Ir3W3C2 in P-6m2, (0001) facet
functional: r2SCAN meta-GGA
surface energy σ: 2.18 J/m²

LaSi2N3Cl2 in R32, (0001) facet
functional: r2SCAN meta-GGA
surface energy σ: 0.15 J/m²